Calculated properties

At the r²SCAN level, a (001)-oriented surface of V₃TaBa₄O₁₂ (Immm) (remark: perhaps lowered by a distortion) shows a surface energy of 1.12 J/m².
According to r2SCAN+rVV10, a (310)-oriented surface of BiAuK₂ (Cmcm) has a surface energy of 0.34 J/m².